DFT results

With r²SCAN+rVV10 with HSE06 band edges, we obtain for a bilayer with HfNCl on top of In2Se3-tet (remark: this method failed a lab check: barrier for holes) a valence-band offset (In2Se3-tet minus HfNCl) of 1.99 eV. Calculations on BaCu2S2(001) on CaMgC2O6(10-14) with r²SCAN+rVV10 with HSE06 band edges yield a valence-band offset (BaCu2S2 minus CaMgC2O6) of 3.06 eV and a conduction-band offset (BaCu2S2 minus CaMgC2O6) of -2.11 eV. With DFT-r2SCAN, we obtain for V3Ge on Si(001) an interfacial energy σ of 0.974 J m-2. Calculations on monolayer MoS2 on Ni(111) with r²SCAN+rVV10 yield an unrelaxed separation energy per unit area of 1.43 J m-2, an equilibrium interlayer distance deq of 2.08 angstrom, a WF of the contact of 5.03 eV and a ΔE_vac on adding the sheet of -0.0819 eV. Calculations on Ag(111) on top of MgI2(0001), lattice match 2 with r²SCAN+rVV10 (remark: this method failed a lab check: work of separation) yield a work of interfacial separation of 0.346 J m-2. Calculations on a MnSb(10-10)/SrIn2P2(10-10) Schottky contact with r²SCAN+rVV10 with HSE06 band edges (remark: this method failed a lab check: a barrier's change between two metals on one substrate) yield an electron Schottky barrier of 1.29 eV and a hole Schottky barrier of -0.292 eV. Calculations on the Ni(001)–rock salt-type TaN(110) interface with r²SCAN+rVV10 yield an interlayer distance at the interface of 1.94 angstrom. Calculations on BaO(100) on top of Ba3P2O8(01-15) with r²SCAN+rVV10 yield a work of interfacial separation of 0.647 J m-2, a minimum atom–atom distance between film and substrate of 2.48 angstrom and an interfacial dipole of -1.30 eV. With r²SCAN+rVV10 with HSE06 band edges, we obtain for P-3m1 CaZn2As2(0001) on P63/mmc MoTe2(0001) a valence-band offset (CaZn2As2 minus MoTe2) of 0.898 eV and a conduction-band offset (CaZn2As2 minus MoTe2) of 0.903 eV. Calculations on AlOCl on SnSb2Te4 with r²SCAN+rVV10 yield an interlayer adhesion energy of 11.0 meV Å⁻², a van der Waals gap of 3.61 angstrom and an interfacial dipole of -0.103 eV. Calculations on MnIr(112) on top of SiS2(010) with r²SCAN+rVV10 yield a minimum atom–atom distance between film and substrate of 2.31 angstrom and an interfacial dipole of -1.08 eV. Calculations on an Al0.875Ga0.125As0.5625P0.4375/Al0.1875Ga0.8125As0.125P0.875 heterostructure, coherently strained to (001)-oriented GaAs with HSE06 + spin-orbit coupling yield a conduction-band offset (Al0.1875Ga0.8125As0.125P0.875 minus Al0.875Ga0.125As0.5625P0.4375) of 0.0806 eV, a valence-band offset (Al0.875Ga0.125As0.5625P0.4375 minus Al0.1875Ga0.8125As0.125P0.875) of -0.289 eV, a calculated band gap of Al0.875Ga0.125As0.5625P0.4375 of 1.90 eV and a calculated band gap of Al0.1875Ga0.8125As0.125P0.875 of 1.69 eV. With r²SCAN+rVV10, we obtain for BaNiF6(10-10) on top of Lu2Ti2O7(100) a work of interfacial separation of 1.17 J m-2, a minimum atom–atom distance between film and substrate of 2.21 angstrom and an interfacial dipole of -0.577 eV. With r²SCAN+rVV10 with HSE06 band edges, we obtain for CdTe(110) on Ca3SiO(001) a valence-band offset (CdTe minus Ca3SiO) of -1.01 eV and a conduction-band offset (CdTe minus Ca3SiO) of -0.272 eV. With r²SCAN+rVV10, we obtain for Au(111) on top of Zr3AlN(001) a work of interfacial separation of 3.28 J m-2, a minimum atom–atom distance between film and substrate of 2.44 angstrom and a Φ(Au) − Φ(Zr3AlN) of 1.36 eV. With r²SCAN+rVV10, we obtain for I41md NbP(101) on P21/c As2Se3(010) (remark: this method failed a lab check: work of separation) a work of interfacial separation of 1.95 J m-2. With r²SCAN+rVV10, we obtain for Im-3m Ta(110) on Im-3m K(110) a work of interfacial separation of 1.12 J m-2, a minimum atom–atom distance between film and substrate of 3.35 angstrom and a Φ(Ta) − Φ(K) of 2.57 eV. With r²SCAN+rVV10, we obtain for R-3m AgScO2(0001) on P-4m2 AlInP2(100) [zincblende (110)], fit 2 a work of interfacial separation of 1.75 J m-2, a minimum atom–atom distance between film and substrate of 1.79 angstrom and an interfacial dipole of -2.53 eV. Calculations on ZnTe(100) on BiOF(001) with r²SCAN+rVV10 with HSE06 band edges yield a valence-band offset (ZnTe minus BiOF) of 3.40 eV and a conduction-band offset (ZnTe minus BiOF) of 1.23 eV. With r²SCAN+rVV10, we obtain for the Ni(111)–baddeleyite-type ZrO2(111) interface an interlayer distance at the interface of 1.57 angstrom. Calculations on InGaSb2(100) [zincblende (110)] on rhombohedral BaTiO3(11-20), lattice match 2 with r²SCAN+rVV10 with HSE06 band edges yield a valence-band offset (InGaSb2 minus BaTiO3) of 3.05 eV and a conduction-band offset (InGaSb2 minus BaTiO3) of -0.507 eV. With r²SCAN+rVV10, we obtain for PrAlO3(0001) on top of rhombohedral Al2O3(01-12) a work of interfacial separation of 1.94 J m-2, a minimum atom–atom distance between film and substrate of 1.85 angstrom and an interfacial dipole of -1.85 eV. Calculations on a bilayer with In2Se3-oct on top of ZrNI with r²SCAN+rVV10 (remark: unreliable, as it has next to no gap) yield an interlayer adhesion energy of 14.2 meV Å⁻² and a van der Waals gap of 3.65 angstrom. With DFT-r2SCAN, we obtain for MgCdO2 (space group R-3m, #166) a cell volume per atom of 11 A^3/atom.